Computed values

MnMgSe2 [#115] / r2SCAN / net magnetization 1.25 μ_B/atom
Fe3Ge [#221], -1% uniaxial strain along [001] / r2SCAN / net magnetization 1.96 μ_B/atom [lab value: unstrained Fe3Ge (cubic L1_2 (ε1), Pm-3m): saturation moment per atom = 1.65 μB (0 K)]
Rh4MoAl5 [#123] / r2SCAN+SOC / net magnetization 0.08 μ_B/atom
Sn2Tl4FeSc2 [#139] / r2SCAN / net magnetization 0.24 μ_B/atom
CoReGe [#189], on the lattice of MnCoGe / LDA / net magnetization 0.00 μ_B/atom
VCuTe2 [P21/m], spins up-down-up-down / PBEsol / net magnetization 0.00 μ_B/atom
AgMnSc2C [#123], +0.75% shear strain between [001] and [110] / r2SCAN / net magnetization 0.00 μ_B/atom
monoclinic FeNbO4 [P2/c] / r2SCAN / net magnetization 0.83 μ_B/atom
Heusler Co2MnSi [#225], -2.4% biaxial strain in the (001) plane / PBEsol+SOC / net magnetization 1.25 μ_B/atom [lab value: unstrained Co2MnSi (L2_1, Fm-3m): saturation moment per atom = 1.2 μB]
Co2NbSi [#225] / HSE06 / net magnetization 0.75 μ_B/atom
Pt2RhFe5 [#156] / r2SCAN / net magnetization 2.00 μ_B/atom
trirutile VTa2O6 / LDA+U (remark: not the ground state) / net magnetization 0.33 μ_B/atom